With r2SCAN, we obtain for Cs2Au (Fm-3m) a minimum plasma energy over polarizations of 2.05 eV, a solar absorptivity of a planar surface of 64 %, a Q_LSP (−ε′/ε″) at 633 nm of 1.53, an optical reflectance for 633 nm light of 57 % and a T_vis (daylight, 10 nm thick film) of 94 %.
Calculations on SrTl3 (Fm-3m) (wavelength: 532, thickness: 10) with PBEsol yield a minimum plasma energy over polarizations of 5.99 eV, a ratio of the second-largest to the largest principal plasma energy of 1, an optical reflectance for 532 nm light of 74 %, a Q_LSP (−ε′/ε″) at 532 nm of 1.04, a perceptual lightness L* of 89 and a CIELAB a* of -1.
With r²SCAN+rVV10, we obtain for KNa2MgP (P4/nmm) a minimum plasma energy over polarizations of 0.41 eV, a solar absorptivity of a planar surface of 49 %, a Q_LSP (−ε′/ε″) at 633 nm of 1.70, an optical reflectance for 633 nm light of 37 %, a T_vis (daylight, 10 nm thick film) of 81 % and a reflectance contrast between polarisations at 633 nm of 70 points.
Calculations on YMgAl (P-62m) (wavelength: 532, thickness: 10) with r2SCAN yield a minimum plasma energy over polarizations of 1.46 eV, an optical reflectance for 532 nm light of 64 %, a Q_LSP (−ε′/ε″) at 532 nm of 0.45, a perceptual lightness L* of 83, a CIELAB a* of -4 and a b* component in CIE L*a*b* color space of 4.
Calculations on ScNi (Pm-3m) (wavelength: 800, thickness: 10) with PBE yield a minimum plasma energy over polarizations of 6.30 eV, an optical reflectance for 800 nm light of 59 %, a Q_LSP (−ε′/ε″) at 800 nm of 0.72, a perceptual lightness L* of 68, a CIELAB a* of -1 and a b* component in CIE L*a*b* color space of -5.
With PBEsol, we obtain for PtAlGe (F-43m) (wavelength: 633, thickness: 10) a minimum plasma energy over polarizations of 6.81 eV, an optical reflectance for 633 nm light of 47 %, a Q_LSP (−ε′/ε″) at 633 nm of 0.17, a perceptual lightness L* of 73, a CIELAB a* of 1 and a b* component in CIE L*a*b* color space of 1.
Calculations on NaAcBi2Te (P4/nmm) (wavelength: 633, thickness: 10) with r²SCAN+rVV10 yield a minimum plasma energy over polarizations of 1.16 eV.
Calculations on RbCd2Bi2 (I4/mmm) with r²SCAN+rVV10 yield a minimum plasma energy over polarizations of 2.82 eV, a solar absorptivity of a planar surface of 58 %, a Q_LSP (−ε′/ε″) at 1550 nm of 0.63, an optical reflectance for 1550 nm light of 67 % and a reflectance contrast between polarisations at 1550 nm of 27 points.
With r2SCAN, we obtain for BaSrNb2O6 (Fm-3m) a minimum plasma energy over polarizations of 4.74 eV, a solar absorptivity of a planar surface of 36 %, a Q_LSP (−ε′/ε″) at 633 nm of 4.27, an optical reflectance for 633 nm light of 80 %, a T_vis (daylight, 10 nm thick film) of 97 % and a reflectance contrast between polarisations at 633 nm of 0 points.
With r2SCAN, we obtain for Li6NiZn2Si3 (I-4m2) a minimum plasma energy over polarizations of 3.80 eV, a solar absorptivity of a planar surface of 47 %, a Q_LSP (−ε′/ε″) at 555 nm of 0.00, an optical reflectance for 555 nm light of 30 %, a T_vis (daylight, 10 nm thick film) of 53 % and a reflectance contrast between polarisations at 555 nm of 3 points.
With r²SCAN+rVV10, we obtain for Sc2NF2 (P-3m1) a minimum plasma energy over polarizations of 0.50 eV, a solar absorptivity of a planar surface of 48 %, a Q_LSP (−ε′/ε″) at 633 nm of 0.00 and an optical reflectance for 633 nm light of 59 %.
Calculations on KNb3O7 (Pmmm) (wavelength: 633, thickness: 200) with PBEsol yield a minimum plasma energy over polarizations of 2.75 eV, a ratio of the second-largest to the largest principal plasma energy of 0.83, an optical transmission window width above the lowest-energy plasmon of 1.16 eV, an optical reflectance for 633 nm light of 52 %, a Q_LSP (−ε′/ε″) at 633 nm of 0.67 and a perceptual lightness L* of 65.
With PBEsol, we obtain for LiMg2Au (Fm-3m) (wavelength: 633, thickness: 10) a minimum plasma energy over polarizations of 7.33 eV, a ratio of the second-largest to the largest principal plasma energy of 1, an optical transmission window width above the lowest-energy plasmon of 0.00 eV, an optical reflectance for 633 nm light of 85 %, a Q_LSP (−ε′/ε″) at 633 nm of 3.21 and a perceptual lightness L* of 82.
With r2SCAN, we obtain for AgNb2S4 (P3m1) a minimum plasma energy over polarizations of 0.49 eV, a solar absorptivity of a planar surface of 66 %, a Q_LSP (−ε′/ε″) at 633 nm of 0.00, an optical reflectance for 633 nm light of 31 % and a T_vis (daylight, 10 nm thick film) of 50 %.
Calculations on LiMgGe (F-43m) with r2SCAN yield a minimum plasma energy over polarizations of 5.31 eV, a solar absorptivity of a planar surface of 40 %, a Q_LSP (−ε′/ε″) at 250 nm of 0.36, an optical reflectance for 250 nm light of 48 %, a T_vis (daylight, 10 nm thick film) of 84 % and a reflectance contrast between polarisations at 250 nm of 0 points.
Calculations on SrBiI (P4/nmm) with r²SCAN+rVV10 yield a minimum plasma energy over polarizations of 0.36 eV, a solar absorptivity of a planar surface of 42 %, a Q_LSP (−ε′/ε″) at 633 nm of 0.49 and an optical reflectance for 633 nm light of 68 %.
Calculations on Y2AsS (R-3m) with r2SCAN yield a minimum plasma energy over polarizations of 4.88 eV, a solar absorptivity of a planar surface of 49 % and a T_vis (daylight, 200 nm thick film) of 8 %.
Calculations on HgI3 (Pmmn) with r²SCAN+D4 yield a minimum plasma energy over polarizations of 0.01 eV, a Q_LSP (−ε′/ε″) at 633 nm of 0.00, an optical reflectance for 633 nm light of 11 % and a solar absorptivity of a planar surface of 60 %.
With r²SCAN+rVV10, we obtain for cubic perovskite BaNbO3 a minimum plasma energy over polarizations of 4.71 eV, a solar absorptivity of a planar surface of 38 %, a Q_LSP (−ε′/ε″) at 633 nm of 3.42, an optical reflectance for 633 nm light of 75 % and a T_vis (daylight, 10 nm thick film) of 97 %.
Calculations on InTe (F-43m) with r²SCAN+rVV10 yield a minimum plasma energy over polarizations of 3.20 eV, a solar absorptivity of a planar surface of 69 %, a Q_LSP (−ε′/ε″) at 633 nm of 0.00, an optical reflectance for 633 nm light of 23 %, a T_vis (daylight, 10 nm thick film) of 63 % and a reflectance contrast between polarisations at 633 nm of 0 points.
Calculations on barium pernitride (P3_121) (wavelength: 633, thickness: 10) with r2SCAN yield a minimum plasma energy over polarizations of 0.88 eV, an optical transmission window width above the lowest-energy plasmon of 0.07 eV, an optical reflectance for 633 nm light of 69 %, a Q_LSP (−ε′/ε″) at 633 nm of 5.80, a perceptual lightness L* of 84 and a CIELAB a* of -6.
With PBEsol, we obtain for antiperovskite Sc3AlN (wavelength: 555, thickness: 200) a minimum plasma energy over polarizations of 3.07 eV, a ratio of the second-largest to the largest principal plasma energy of 1, an optical transmission window width above the lowest-energy plasmon of 0.19 eV, an optical reflectance for 555 nm light of 61 %, a Q_LSP (−ε′/ε″) at 555 nm of 0.08 and a perceptual lightness L* of 81.
Calculations on SrIr2As2 (I4/mmm) (wavelength: 633, thickness: 10) with r2SCAN yield a minimum plasma energy over polarizations of 4.14 eV, a ratio of the second-largest to the largest principal plasma energy of 0.86, an optical reflectance for 633 nm light of 45 %, a Q_LSP (−ε′/ε″) at 633 nm of 0.00, a perceptual lightness L* of 69 and a CIELAB a* of 5.